First-principles data

With PBEsol, we obtain for the Li_Ru defect in CsCl-type ruthenium monosilicide (1 of 16 replaced) a ΔE_sub of 1.76 eV.